According to DFT (r2SCAN), the (Oᵢ–Oᵢ) defect complex in alpha-quartz silicon(IV) oxide (space group P3₂21) (charge -2, C1 symmetry, atom: one of the defect's two O, with 1 O and 1 Si as neighbours) (remark: further local modes may be missing) has a largest principal self-force constant with all other atoms frozen of 30.4 eV/Å², an on-site force constant along the intermediate principal axis (all other atoms fixed) of 20.1 eV/Å² and an on-site IFC (softest axis, other atoms fixed) of 7.43 eV/Å².
At the r2SCAN-D4//ωB97X-D3(BJ) level, the AlI₂ + Br channel of gas-phase AlBrI₂ dissociation (remark: not checked against measurements) shows a D_0 of 4.05 eV.
At the LAK on r2SCAN geometries level, an O atom (of a hydroxyl; neighbours In at 2.19 Å (which has 6 O), In at 2.20 Å (6 O); H at 0.965 Å; 0.97 Å from the defect) at interstitial H (charge +1; as a hydroxyl; nearest metals In at 2.7 Å, In at 2.7 Å, Ga at 2.9 Å, In at 3.6 Å and Ga at 4.0 Å) in low-density amorphous InGaZnO₄ (5.53 g/cm³) (remark: such values missed their lab check; a learned potential made the glass; the sign means little, as η is near 1) shows a ¹⁷O QCC (C_Q) of -6.45 MHz and a quadrupole asymmetry parameter η of 0.86.
At the RPBE level, Zn at the (11-21)[1-100] symmetric tilt grain boundary in hcp Ru (one solute atom per 0.84 nm²) (remark: only its sign in r2SCAN was checked against measurements) shows a change in Griffith work of interfacial separation per solute atom (Rice-Wang, negative if embrittling), solute kept at the site where cleavage finds it of -1.24 eV.
At the transition-state theory on r2SCAN+rVV10 level, (cyclopentadienyl)tris(dimethylamido)hafnium adsorbed on a full inhibitor layer of trichloro(propyl)silane (bound by Si(nPr)Cl3 + H* → SiC3H7Cl2* + HCl; 2.5 per nm²) on amorphous HfO₂ surface bearing 6.7 OH groups per nm² (1.19 nm² supercell) (remark: not checked against measurements; one patch of a glass that a learned potential made; with estimated vibrations) shows an activation energy for molecular desorption from the Arrhenius equation at 250 °C of 0.67 eV, a log₁₀ of the Arrhenius prefactor for desorption of the intact molecule, in s⁻¹, at 250 °C of 19.1, a lg(k_des/s⁻¹), molecular desorption, T = 150 °C of 11.1 and a lg(k_des/s⁻¹), molecular desorption, T = 250 °C of 12.6.
According to r2SCAN+rVV10//rev-vdW-DF2, Al(N(CH₃)₂)2Br → Al(N(CH₃)₂)Br + N(CH₃)₂ (all species adsorbed, Al₃Sc(111), Al/Sc termination) (remark: this method puts whole depositions too far uphill) has a reaction energy with each species adsorbed separately of 0.16 eV.
At the r2SCAN ΔSCF on r2SCAN+rVV10 geometries level, an O atom (bonded to 2 Si of the surface) of reacted N2O (split into N2 (with no bond to the surface) and O (on Si)) on hydrogen-passivated Si(100)-2×1 surface with a single H on every dimer atom (surface coverage 0.85 nm⁻²) (remark: not checked against measurements; other products may be lower) shows an O 1s CLS vs. N-bonded O in gas-phase N₂O of -5.81 eV, an initial-state component of the O 1s binding energy shift with respect to O bound to N in gaseous N₂O of -2.46 eV and a final-state component ΔE_final of the O 1s shift from O bonded to N in N₂O gas of -3.35 eV.
According to DFT-PBEsol, Ni substitution for Ti at the (011) TB of C54 TiSi₂ (1.13 nm² of boundary area per solute atom, cell axes in order of increasing length a, b, c) (remark: not checked against measurements) has an effect of solute on work of separation, per solute atom, Rice-Wang (positive = cohesion-enhancing, negative = embrittling), ground-state solute site on either fracture surface of -1.64 eV.
At the HSE06 + a hydrogenic model with r2SCAN's band mass level, the Cuᵢ defect in hexagonal cadmium monosulfide (remark: a lower state may be missing; less sure for a partly filled d or f shell; this method missed its lab check) shows an E(+/0) - E_VBM of 2.20 eV and an E_CBM - E(+/0) of 0.03 eV.
According to r2SCAN + SOC + Boltzmann transport with a constant mean free path, Zr₄CuP (space group P4/mcc) (cell and coordinates from the r²SCAN meta-GGA) (remark: not checked against measurements) has a transverse ordinary magnetoresistance Δρ/ρ0 (three-axis mean, B × mean free path = 100 T·nm) of 5.1 %, a transverse ordinary magnetoresistance Δρ/ρ0 (three-axis mean, B × mean free path = 1000 T·nm) of 110 %, a three-axis-averaged longitudinal orbital magnetoresistance at Bλ = 100 T·nm of 2.1 % and a three-axis-averaged longitudinal orbital magnetoresistance at Bλ = 1000 T·nm of 27 %.
According to HSE06-D3//r2SCAN+rVV10, adsorbed H₂O on an isolated S-deficient MoS₂ monolayer, one out of every 16 upper-face S atoms being absent (not dissociated, surface concentration 0.72E14 cm-2) (remark: not checked against measurements) has an E_ads (negative for stable adsorption) of -0.21 eV.
At the LAK on r2SCAN geometries level, an O atom (bonded to 3 Ga; 3.89 Å from the defect) at interstitial H (charge -1; as a hydroxyl; nearest metals Ga at 2.2 Å, Ga at 2.7 Å, Ga at 3.0 Å, Ga at 3.2 Å and Ga at 3.3 Å) in amorphous Ga2O3 (remark: such values missed their lab check; a learned potential made the glass; metals trap two of the electrons, and in HSE06 such forms are almost never as stable as charge +1; includes a lasting rearrangement of the glass) shows a ¹⁷O QCC (C_Q) of 4.95 MHz.
According to DFT (r2SCAN), an In atom (bonded to 5 O; 3.46 Å from the defect) at interstitial H (charge -1; as H on metal; nearest metals Zn at 1.6 Å, Ga at 2.2 Å, Zn at 2.7 Å, Ga at 2.9 Å and In at 3.0 Å) in amorphous In-Ga-Zn-O (In:Ga:Zn = 1:3:2) (remark: such values missed their lab check, which had only other elements; a learned potential made the glass; usually not the lowest form at this charge) has a C_Q(¹¹⁵In) of -293 MHz and a quadrupole asymmetry parameter η of 0.84.
At the ωB97M(2)//PBE0-D3(BJ) level, the gas-phase reaction CoCp(CO)2 → Co(CO)2 + Cp (remark: not checked against measurements; far from the other functionals) shows a bond dissociation enthalpy, ΔH_298 of 474.9 kJ mol⁻¹.
According to DFT (r2SCAN), iridium-terminated CsCl-type IrAl(111) with an atomically flat, uncontaminated surface ((1×1) surface cell) (remark: not checked against measurements) has an interband share of electron reflection of 0.00.
According to hybrid DFT (HSE06), the (Oᵢ–C_Al) defect complex in alpha-aluminum(III) oxide (most stable geometry for each charge state) (remark: not checked against measurements) has an E(-/3-) - E_VBM of 5.44 eV, a ∂(ε(-1/-3) − E_VBM)/∂P of 25 meV/GPa and a pressure derivative of the (-1/-3) level depth below the conduction-band minimum of 26 meV/GPa.
According to optB88-vdW//r2SCAN+rVV10, the reaction Mo(NtBu)2(NMe2)2 → Mo(NtBu)2(NMe2)* + NMe2* (Mo(NtBu)2(NMe2)2 = bis(tert-butylimido)bis(dimethylamido)molybdenum) at a full inhibitor layer of butanal (bound by butanal → C4H7O* + ½ H2; 5.9 per nm²), less one molecule per cell, on bare Mo(110) (1.54 nm² cell) (remark: not checked against measurements; a structure isn't fully relaxed; from a constrained structure, not a true saddle) has an apparent barrier (transition state vs. separated reactants) of 4.14 eV, an activation barrier relative to the adsorbed state of 5.15 eV and an ETS(inhibited) − ETS(uninhibited), each at its best site of 8.16 eV.
At the ωB97M-V/C-PCM//B3LYP-D4 level, the aqueous oxidation of the Si-Si bond of SiH(GeH3)(SiH3)-SiH3 (a cluster model of SiGe) by HO2⁻ (reactants plus 3 explicit H2O, etchant conc. 1 M, multistep oxidative route) (remark: this method missed its lab check; the change with temperature is unreliable) shows a log₁₀(k_TST/s⁻¹) per bond (80 °C, [etchant] = 1 M) of 5.5.
At the ωB97M-V//ωB97X-D3(BJ) level, the gas-phase dissociation EtCHO⁺ → CH2CHO⁺ (rearranged) + CH3 (parent molecule: propanal) (remark: not checked against measurements) shows a fragmentation energy at 0 K of 2.74 eV.
According to PBE0-D3(BJ)//ωB97X-D3(BJ), the gas-phase dissociative ionization e⁻ + GeH(NH2)2 → Ge(NH2)2⁺ + H + 2 e⁻ (remark: not checked against measurements) has a thermochemical threshold Eth(0 K) of 9.75 eV.
At the rev-vdW-DF2 level, the reaction TiF₂(a) → TiF(a) + F(a) on Al-terminated γ-TiAl(110) (remark: this method puts whole depositions too far uphill) shows a reaction energy with each species adsorbed separately of 0.84 eV.
At the HSE06 on r2SCAN+rVV10 geometries level, antipolar orthorhombic (Pbca) Hf0.5Zr0.5O2 with Sc on 12.5% of the cation sites and Nb on 12.5% of the cation sites (stress-free, one quasi-random Hf12Zr12Sc4Nb4O64 cell) (remark: not checked against measurements) shows an energy difference from the polar Pca2_1 phase, E − E(Pca2_1) of -8.1 meV per formula unit.
At the r2SCAN-D4//ωB97X-D3(BJ) level, gas-phase dissociative attachment (e + NiPr → CH₃⁻ + CH₃CHN) (parent molecule: isopropylnitrene) (remark: not checked against measurements) shows a thermochemical threshold Eth(0 K) of 0.87 eV.
According to r2SCAN on r2SCAN+rVV10 geometries, the reaction Si-N + H2S → Si-SH + H-N of one molecule with one Si-N bond in Si₃N₄ in the amorphous state (lowest located in a site search for this bond type) (remark: the same calculation in r2SCAN+rVV10 missed its lab check on reaction energies; a learned potential made the glass; the attacked bond doesn't fully break) has a net reaction energy E_rxn (reference: molecule in vacuum and empty glass matrix, negative values favorable) of 0.82 eV.